Within PBEsol on r2SCAN geometries, P interstitial in a-W4N (initially placed in the largest voids and relaxed, averaged over sites) (remark: not checked against measurements; a learned potential made the glass) is found to have a solution energy (against bulk P) of -0.97 eV.

Mo (bcc) sigma-5 (310)[001] symmetric tilt boundary containing Ar (one segregated atom for every 0.78 nm² of boundary) was studied in RPBE (remark: only its sign in r2SCAN was checked against measurements), where its Rice-Wang change in the work of separation per solute atom (negative if embrittling) (solute at its most stable site on either fracture surface) equals -6.77 eV.

Within rev-vdW-DF2, the reaction Ru(hfac)2(CO)2* → Ru(CF3C(O)CC(CF3)O)(hfac)(CO)2* + H* on Ru(0001) precovered with 0.6 hfac per nm² (1.59 nm² cell, hfac: hexafluoroacetylacetonate) (remark: this method missed its lab check on clean surfaces' barriers) is found to have an energy of the transition state less that on the clean surface, both relative to the gas of -0.23 eV.

The (N_{O}–N_{O}) defect complex in rutile SnO2 in No. 136 (charge +2, spin 1, about C1 symmetry, nucleus: N with 1 N at 1.28 Å and 2 Sn at 2.12 to 2.34 Å, part of the defect and with the most spin) was studied in PBEsol on HSE06 geometries, where its isotropic ¹⁴N hyperfine coupling a equals 11.6 MHz, its axial ¹⁴N hyperfine coupling b (A∥ = a + 2b) equals -10.5 MHz and its net spin on the atom (in its Voronoi cell) equals 0.800 electrons.

Ge on Al's site next to Zn on Al's site in alpha-Al2O3 in R-3c (charge -1, spin 1/2, about C3 symmetry, nucleus: Al with 6 O at 1.83 to 2.00 Å, 3.46 Å from the atom with the most spin, mean of 3 alike) was studied in DFT-HSE06 (remark: this charge is never the stable one), where its quadrupole coupling eQVzz/h of ²⁷Al equals 2.28 MHz, its field-gradient asymmetry η equals 0.56, its net spin on the atom (in its Voronoi cell) equals 0.003 electrons, its net s spin on the atom (in its PAW sphere) equals 0.001 electrons, its net p spin on the atom (in its PAW sphere) equals 0.001 electrons and its net d spin on the atom (in its PAW sphere) equals 0.001 electrons.

Within PBEsol with a finer k-mesh on r2SCAN+rVV10 geometries, a shorted thin-film capacitor of wurtzite-structured Al0.75Y0.25N(0001) with N-terminated ZrN(111) as top and bottom electrodes (single-domain film 8 cation planes thick, less abundant cation ordered in zigzag chains, ZrN in the rock-salt structure strained to match the film) (remark: the same calculation in HSE06 missed its lab check; an electrode reconstructed; an interface reacted) is found to have an electron barrier (interface that the polarization points away from) of 2.36 eV, an electron barrier (interface that the polarization points toward) of 1.61 eV, a hole barrier (interface that the polarization points away from) of 0.41 eV and a hole barrier (interface that the polarization points toward) of 1.16 eV.

Within r2SCAN + defect scattering theory, substitutional O (O_Si) in the off-centre configuration in PtSi in No. 62 (remark: not checked against measurements; the crystal distorts easily, so it may depend on the cell; may depend on the cell's size; only metastable, as the same atoms are lower as a pair) is found to have a residual resistivity in the dilute limit (averaged over directions) of 49.3 μΩ cm per at.%.

the reaction AlI3* → AlI2* + I* on Al-terminated Al3Ta(110) precovered with 8.6 CH3O per nm² (1.4 nm² cell) was studied in r2SCAN+rVV10//rev-vdW-DF2 (remark: the same calculation in rev-vdW-DF2 missed its lab check on clean surfaces' barriers; an adsorbed state may be short-lived; the layer has a lower arrangement that the search missed; the surface itself rearranges; only an estimate, as no saddle converged), where its activation barrier from the adsorbed reactant equals 1.00 eV.

atomic Cl adsorbed on Si-terminated MnP-type RhSi(011) (axes b < a < c) precovered with 12.6 Si per nm² (1.58 nm² cell) was studied in rev-vdW-DF2 (remark: this method missed its lab check on clean surfaces; the surface itself rearranges; the search may have missed a lower arrangement of the layer), where its adsorption energy (negative if bound) equals -3.54 eV and its change in adsorption energy from the clean surface (positive if weaker) equals 0.09 eV.

Within DFT-PBEsol, the band of the wag of BH2 bonded to B and N (the lower in wavenumber of 2 such; 2 modes per cell) at the reacting site after the step N-H* + B2H6 → N-B2H5* + H2 on β-Si3N4(0001) surface terminated with 6.0 NH2 and 6.0 NH per nm² (cell area 1.5 nm²) (remark: such values missed their lab check in r2SCAN+rVV10; the product may have lower forms) is found to have a harmonic wavenumber (intensity-weighted mean) of 953 cm-1.

Within DFT-r2SCAN, an O atom (bonded to 3 In and 1 Ga; 2.84 Å from the defect) at an O vacancy with one H 3.6 Å away (charge -1; as H on metal; the missing O was bonded to 3 In; the metals nearest to the vacant site are Ga at 1.7 Å, In at 1.7 Å, In at 2.3 Å, In at 3.1 Å and In at 3.1 Å) in amorphous In-Ga-Zn oxide (In:Ga:Zn = 3:1:1) (remark: not checked against measurements; a learned potential made the glass; it may ionize in a larger cell; metals trap two of the electrons, and in HSE06 such forms are almost never as stable as charge +1; without the cell's charged background, about 0.2 eV higher per unit of positive charge; with the core hole its sign may differ) is found to have an initial-state O 1s binding-energy shift (relative to its element's mean in the defect-free film) of -0.14 eV and an initial-state O 1s binding-energy shift (relative to the same atom without the defect) of 0.22 eV.

an O vacancy near the interface of SiO2 on Si(001) (0.5 Å into the amorphous SiO2 from interface 1) was studied in DFT-r2SCAN (remark: one site in one model; one charge is only metastable; the same calculation in HSE06 missed its lab check), where its transition level above valence band of Si (+2/+1) equals -0.08 eV, its transition level above valence band of Si (+2/0) equals -1.26 eV and its transition level above valence band of Si (+1/0) equals -2.44 eV.

Within DFT-HSE06, the (Fe_{Ga}–Ge_{Ga}) defect complex in monoclinic Ga2O3 (charge +1, spin 5/2, on the Ga site with 4 O at a mean 1.84 Å and the Ga site with 6 O at a mean 2.00 Å, about C1 symmetry, nucleus: Ga with 4 O at 1.83 to 1.86 Å, 3.28 Å from the atom with the most spin) (remark: the isotropic part lacks core polarization) is found to have an isotropic ⁶⁹Ga hyperfine coupling a of 5.15 MHz and an axial ⁶⁹Ga hyperfine coupling b (A∥ = a + 2b) of 0.81 MHz.

the reaction MoCp2* → Mo(cyclo[CCHCHCHCH])(Cp)* + H* on Si-terminated Mo3Si(110) was studied in harmonic transition-state theory on rev-vdW-DF2 (remark: this method missed its lab check on barriers; an adsorbate's ring lies on the surface, and has nearly left its metal), where its log10 of the forward rate constant in s⁻¹ (200 °C) equals 10.1, its log10 of the forward rate constant in s⁻¹ (300 °C) equals 10.7 and its log10 of the forward rate constant in s⁻¹ (400 °C) equals 11.2.

Within r2SCAN+rVV10, acetic acid adsorbed on bare tetragonal W2N(001), of the β-Mo2N type (associative (non-dissociative) adsorption at 0.68 nm⁻²) (remark: this method missed its lab check; the surface is metastable, as it has a lower form; at best metastable, as a reacted form is lower in r2SCAN+rVV10) is found to have an adsorption energy (negative if bound) of -2.60 eV.

Vacancy-mediated migration of Mg in HfC in No. 225 (replacing hafnium, with a hafnium-site vacancy as its partner) was studied in RPBE on r2SCAN geometries (remark: not checked against measurements), where its solute-vacancy binding energy (positive if they attract) equals 1.50 eV.

A Cl atom (bonded to 3 Ir of the surface) of the adsorbed product of the step MoCl5 → MoCl4* + Cl* on clean Ir(111) surface (at a coverage of 0.98/nm²) was studied in r2SCAN ΔSCF on r2SCAN+rVV10 geometries (remark: not checked against measurements; the product may have lower forms), where its core-level Cl 2p3/2 binding-energy shift (relative to Cl bonded to H in gaseous HCl, after adding the adsorbate-free surface's work function) equals -3.17 eV, its initial-state part of the Cl 2p3/2 shift (relative to Cl bonded to H in gaseous HCl, after adding the adsorbate-free surface's work function) equals 1.63 eV and its final-state (screening) part of the Cl 2p3/2 shift (relative to Cl bonded to H in gaseous HCl, after adding the adsorbate-free surface's work function) equals -4.80 eV.

The (C_{O}–Si_{Hf}) defect complex in ordered Hf0.5Zr0.5O2 in No. 7 (polar orthorhombic phase, Hf and Zr in alternate (001) planes, charge -1, spin 1/2, on the O site with 2 Hf and 2 Zr at a mean 2.19 Å, about C1 symmetry, nucleus: O with 2 Zr at 2.03 to 2.12 Å and 1 Hf at 2.04 Å, 2.48 Å from the atom with the most spin) was studied in PBEsol on HSE06 geometries (remark: this charge is never the stable one), where its isotropic ¹⁷O hyperfine coupling a equals -35.9 MHz, its axial ¹⁷O hyperfine coupling b (A∥ = a + 2b) equals -10.6 MHz, its quadrupole coupling eQVzz/h of ¹⁷O equals -1.13 MHz and its net spin on the atom (in its Voronoi cell) equals 0.074 electrons.

Be on Si's site next to interstitial O in 4H-SiC in P63mc (4H polytype, charge 0, Cs symmetry, local vibrational mode: the highest of 2, shared by the defect's Be and O) was studied in DFT-r2SCAN, where its harmonic wavenumber equals 1100 cm-1, its harmonic wavenumber (96-site cell, one k-point) equals 1102 cm-1, its harmonic wavenumber (¹⁸O in place of ¹⁶O at the defect's O) equals 1081 cm-1 and its harmonic wavenumber (¹³C in place of ¹²C at a C 1.71 Å from the defect's Be) equals 1099 cm-1.

Within RPBE on rescaled rev-vdW-DF2 geometries, substitutional Nb at a site 4.6 Å below the Pt(111) surface (remark: the same calculation in rev-vdW-DF2 missed its lab check on pure metals) is found to have a substitution energy (Nb taken from solid Nb, Pt returned to solid Pt) of -3.33 eV.

An N atom (in C9H17N2Zr; bonded to 2 C and Zr, and to Zn of the surface; one of 2 alike) of reacted ZrCp(NMe2)3 (split into C9H17N2Zr (on O and Zn) and C2H6N (on Ga)) on clean amorphous InGaZnO4 surface (at a coverage of 0.86/nm²) was studied in PBEsol ΔSCF on r2SCAN+rVV10 geometries (remark: not checked against measurements; one small patch, and a learned potential made the glass; other products may be lower), where its core-level N 1s binding-energy shift (relative to N bonded to 2 C and Zr in gaseous ZrCp(NMe2)3, a mean over 3 such atoms) equals 1.70 eV.

Within r2SCAN on HSE06 geometries, In on Hf's site next to N on O's site in monoclinic HfO2 in P21/c (charge +1, spin 1/2, on the O site with 3 Hf at a mean 2.08 Å, about C1 symmetry, nucleus: Hf with 7 O at 2.05 to 2.27 Å, 3.08 Å from the atom with the most spin) is found to have a net spin on the atom (in its Voronoi cell) of 0.006 electrons.

Within HSE06+rVV10 on r2SCAN+rVV10 geometries, one Re atom on free-standing monolayer 1H-MoS2 with O in place of both S atoms of one column (remark: not checked against measurements) is found to have a barrier to pass through the sheet from its deepest site of 3.11 eV.

Within DFT-HSE06, Ge on Zr's site next to interstitial O in monoclinic ZrO2 in P21/c (charge +1, spin 1/2, about C1 symmetry, nucleus: Zr with 8 O at 2.05 to 2.84 Å, 2.84 Å from the atom with the most spin) is found to have a quadrupole coupling eQVzz/h of ⁹¹Zr of -61.3 MHz, a field-gradient asymmetry η of 0.31, a net spin on the atom (in its Voronoi cell) of -0.005 electrons, a net s spin on the atom (in its PAW sphere) of -0.001 electrons and a net d spin on the atom (in its PAW sphere) of -0.003 electrons.

Disorder due to antisite defects in Co2Si in No. 62 (LRO parameter S = 0.74 (S = 1 ordered, S = 0 random), ferromagnetic starting moments, static lattice, direction-averaged) was studied in r2SCAN + Kubo-Greenwood on PBEsol geometries (remark: not checked against measurements; may be somewhat high, as the method gives the perfect crystal a resistivity too; the host has few or slow carriers, so it may be off severalfold; any ferromagnetism of this host is weak, and may not be real; this functional tends to overestimate metals' moments), where its residual resistivity of one spin channel alone (spin parallel to the starting moments) equals 190 μΩ cm and its residual resistivity of one spin channel alone (spin antiparallel to the starting moments) equals 650 μΩ cm.

Within HSE06 on r2SCAN geometries, a Zn atom (bonded to 5 O; to 4 O without the defect; 2.19 Å from the defect) at an O vacancy (charge +2; the missing O was bonded to 2 Ga and 1 Zn; nearest metals Ga at 1.4 Å, Zn at 2.2 Å, Ga at 2.5 Å, Zn at 2.7 Å and Zn at 2.8 Å) in amorphous In-Ga-Zn-O (In:Ga:Zn = 2:1:3) (remark: such values missed their lab check; a learned potential made the glass; includes a lasting rearrangement of the glass) is found to have a quadrupole coupling C_Q of ⁶⁷Zn of 10.9 MHz.

Within TASK, Si on As's site with added H near the interface of Al2O3 on As-terminated In0.5Ga0.5As(001) (3.8 Å into the In0.5Ga0.5As from interface 1, the upper As-terminated (001) face of In0.5Ga0.5As against Al2O3) (remark: one site in one model; a metastable level in HSE06; the passivant doesn't stay bonded at the defect; its depth differs with its charge; the same calculation in HSE06 missed its lab check) is found to have a transition level above valence band of In0.5Ga0.5As (-1/-2) of 0.56 eV.

The (Ga_{Si}–S_{O}) defect complex in low quartz (SiO2) (charge +2, spin 1/2, about C1 symmetry, nucleus: S with 1 O at 1.58 Å and 1 Si at 2.35 Å, part of the defect and with the most spin) was studied in r2SCAN on HSE06 geometries (remark: the sign means little, as η is near 1), where its quadrupole coupling eQVzz/h of ³³S equals -36.0 MHz.

Within DFT-HSE06, interstitial Zn in InAl3P4 in P-43m (an ordered alloy) is found to have a distance from the Zn atom to its nearest neighbour, P (charge +2) of 2.36 Å, a distance from the Zn atom to its nearest neighbour, P (charge +1) of 2.38 Å and a distance from the Zn atom to its nearest neighbour, Al (charge 0) of 2.54 Å.

Within DFT-r2SCAN, W at the Σ17 (410) symmetric tilt grain boundary ([001] tilt axis) in fcc Cu (Cu substitutional site, 3.2 Å off the boundary plane, 1 solute/0.79 nm²) (remark: this method missed its lab check) is found to have a segregation energy from a substitutional site in bulk Cu (negative if bound) of -0.17 eV.

Within HSE06 on r2SCAN geometries, an H atom (of a hydroxyl; nearest O at 0.967 and 2.19 Å; its O has Zn at 2.02 Å (which has 4 O), Zn at 2.11 Å (5 O), Ga at 2.23 Å (4 O)) at interstitial H (charge -1; as a hydroxyl; nearest metals Ga at 2.5 Å, Zn at 2.5 Å, Zn at 2.5 Å, Ga at 3.0 Å and Ga at 3.0 Å) in amorphous Ga-Zn oxide (Ga:Zn = 2:1) (remark: such values missed their lab check, which had only other elements; a learned potential made the glass; metals trap two of the electrons; includes a lasting rearrangement of the glass) is found to have a quadrupole coupling C_Q of ²H of 0.301 MHz and a field-gradient asymmetry η of 0.05.

Within PBEsol on r2SCAN geometries, the Zr_{Sc} defect in AlSc in No. 221 (chemical potentials bounded by the elemental phases or spontaneous vacancy formation, competing compounds not considered) (remark: not checked against measurements) is found to have a solution energy (Sc-rich, Zr from bulk Zr) of 0.25 eV and a solution energy (Al-rich, Zr from bulk Zr) of -0.68 eV.